Calculated properties

[r²SCAN+U] layered lithium chromium oxide, temperature: 300: four-phonon contribution to the total scattering rate of heat-carrying phonons at room temperature (BTE, r2SCAN+U) = 21.3 %, Λ_50 (r2SCAN+U phonon BTE, 300 K) = 17.2 nm
[r²SCAN+U] Cu2CdO4 [I41/a]: four-phonon contribution to the total scattering rate of heat-carrying phonons at room temperature (BTE, r2SCAN+U) = 5.6 %, gain in phonon thermal conductivity at room temperature with a single isotope per element (r2SCAN with a Hubbard U) = 1.3 %
[r²SCAN+U+rVV10] β-VTeO4 [P21/c]: four-phonon contribution to the total scattering rate of heat-carrying phonons at room temperature (BTE, r2SCAN+U) = 5.9 %, Λ_50 (r2SCAN+U phonon BTE, 300 K) = 32.4 nm
[r²SCAN+U] Cr4SnS8 [F-43m], temperature: 300: four-phonon contribution to the total scattering rate of heat-carrying phonons at room temperature (BTE, r2SCAN+U) = 3.0 %, Λ_50 (r2SCAN+U phonon BTE, 300 K) = 149.2 nm
[r²SCAN+U] MnZrO3 [R-3], temperature: 300: four-phonon contribution to the total scattering rate of heat-carrying phonons at room temperature (BTE, r2SCAN+U) = 8.8 %, Λ_50 (r2SCAN+U phonon BTE, 300 K) = 53.1 nm
[r²SCAN+U] Mn3Cr(PO4)4 [P1], temperature: 300: four-phonon contribution to the total scattering rate of heat-carrying phonons at room temperature (BTE, r2SCAN+U) = 7.0 %, Λ_50 (r2SCAN+U phonon BTE, 300 K) = 38.0 nm
[r²SCAN+U] CuTaO3 [C2/m]: four-phonon contribution to the total scattering rate of heat-carrying phonons at room temperature (BTE, r2SCAN+U) = 19.7 %
[r²SCAN+U] PaVO5 [C2/c]: four-phonon contribution to the total scattering rate of heat-carrying phonons at room temperature (BTE, r2SCAN+U) = 37.5 %, gain in phonon thermal conductivity at room temperature with a single isotope per element (r2SCAN with a Hubbard U) = 0.04 %
[r²SCAN+U] NiVO4 [C2/c], temperature: 300: four-phonon contribution to the total scattering rate of heat-carrying phonons at room temperature (BTE, r2SCAN+U) = 3.0 %, Λ_50 (r2SCAN+U phonon BTE, 300 K) = 32.6 nm
[r²SCAN+U] Na2Mg5Si4O14 [P-1]: four-phonon contribution to the total scattering rate of heat-carrying phonons at room temperature (BTE, r2SCAN+U) = 18.2 %
[r²SCAN+U] Ga2UO6 [P-31m]: four-phonon contribution to the total scattering rate of heat-carrying phonons at room temperature (BTE, r2SCAN+U) = 2.6 %
[r²SCAN+U] B-site ordered inverse spinel nickel ferrite [P4122], temperature: 300: four-phonon contribution to the total scattering rate of heat-carrying phonons at room temperature (BTE, r2SCAN+U) = 3.5 %, Λ_50 (r2SCAN+U phonon BTE, 300 K) = 232.4 nm
[r²SCAN+U] Ba2V2Te2O11 [P21/m]: four-phonon contribution to the total scattering rate of heat-carrying phonons at room temperature (BTE, r2SCAN+U) = 21.0 %
[r²SCAN+U] SnVO4 [I41md], temperature: 300: four-phonon contribution to the total scattering rate of heat-carrying phonons at room temperature (BTE, r2SCAN+U) = 16.4 %, Λ_50 (r2SCAN+U phonon BTE, 300 K) = 13.1 nm
[r²SCAN+U] CaCuV2O7 [P21/c], temperature: 300: four-phonon contribution to the total scattering rate of heat-carrying phonons at room temperature (BTE, r2SCAN+U) = 11.3 %, Λ_50 (r2SCAN+U phonon BTE, 300 K) = 13.5 nm
[r²SCAN+U+rVV10] ScCrBr6 [P-31c]: four-phonon contribution to the total scattering rate of heat-carrying phonons at room temperature (BTE, r2SCAN+U) = 8.6 %, Λ_50 (r2SCAN+U phonon BTE, 300 K) = 24.4 nm